Computed values

Within PBEsol+SOC, AuIn2 in Fm-3m (+0.75% uniaxial strain along [110]) is found to have a DOS near EF (about ±0.2 eV) of 0.351 states/eV per atom and a mean magnitude of the group velocity on the Fermi surface of 11.07 10⁵ m/s.

Within HSE12s, AgAuSc in I4mm (+2% uniaxial deformation along [110], cell otherwise fixed) is found to have a DOS near EF (about ±0.2 eV) of 0.299 states/eV per atom, a mean magnitude of the group velocity on the Fermi surface of 6.598 10⁵ m/s, a strain-induced change in total energy of 4.821 meV atom⁻¹ and a σ_uniaxial (tensile > 0) of 3.989 GPa.

Within HSE06, ZnAgPdBa in R3m is found to have a DOS near EF (about ±0.2 eV) of 0.376 states/eV per atom and a mean magnitude of the group velocity on the Fermi surface of 6.156 10⁵ m/s.

ZnPdPt in I4mm was studied in r²SCAN, where its DOS near EF (about ±0.2 eV) equals 0.343 states/eV per atom, its mean magnitude of the group velocity on the Fermi surface equals 8.745 10⁵ m/s, its ħω_p (directional average) equals 7.039 eV, its intraband plasma energy for polarisation parallel to the basal plane equals 7.276 eV, its intraband plasma frequency ωp (E ∥ c) equals 6.541 eV and its direction-averaged resistivity scaling figure of merit (ρ0λ) equals 9.057 10⁻¹⁶ Ω m².

ZrHfS₂Te₂ in P-3m1 was studied in LDA, where its DOS near EF (about ±0.2 eV) equals 0.337 states/eV per atom, its Voigt–Reuss–Hill shear modulus equals 29.16 GPa, its polycrystalline Young's modulus (Hill) equals 70.71 GPa, its C11 equals 109.8 GPa, its C12 equals 21.48 GPa and its C13 equals 14.27 GPa.

InNiAu₂ in I-4m2 was studied in WC, where its DOS near EF (about ±0.2 eV) equals 0.498 states/eV per atom and its mean magnitude of the group velocity on the Fermi surface equals 6.570 10⁵ m/s.

Within HISS, GaPt₂TiSr in I-4m2 ((001)-plane biaxial strain: -0.5%) is found to have a DOS near EF (about ±0.2 eV) of 0.677 states/eV per atom, a strain-induced change in total energy of 0.515 meV atom⁻¹ and a mean in-plane stress σ∥ (positive = tensile) of -0.568 GPa.

Within rVV10, Ba2Cu2CoO2Se2 in I4/mmm is found to have a DOS near EF (about ±0.2 eV) of 0.476 states/eV per atom, a spin polarization around the Fermi energy of -55.85 % and a largest local magnetic moment (spin contribution) of 1.796 μ_B.

CoNiTa₄ in I422 (+1.5% uniaxial strain parallel to [001]) was studied in GGA-PBEsol, where its DOS near EF (about ±0.2 eV) equals 0.947 states/eV per atom, its strain-induced change in total energy equals 3.461 meV atom⁻¹ and its σ_uniaxial (tensile > 0) equals 4.815 GPa.

Ni₂YGeAs in I4mm (with the lattice vectors of YNi₂GeP) was studied in GGA-PBEsol, where its DOS near EF (about ±0.2 eV) equals 0.430 states/eV per atom.

FrPdO2 in Cmcm was studied in r²SCAN+D3(BJ), where its DOS near EF (about ±0.2 eV) equals 0.675 states/eV per atom.

Within LDA, ReW₂Ta₂ in I4mm is found to have a DOS near EF (about ±0.2 eV) of 0.343 states/eV per atom.